Computed values

L12 Cu3Ag (Pm-3m), (221) surface | DFT (r2SCAN) | work function 4.46 eV